Calculated properties

| compound | symmetry | functional | remark | mixing energy relative to LaCuO2 and YCuO2 in the R-3m structure [meV atom⁻¹] |
|---|---|---|---|---|
| lanthanum yttrium copper oxide (LaYCu2O4) | P2/m, no. 10 | PBEsol+U | doubtful: the cell and its end members may not have kept one structure | 16.83 |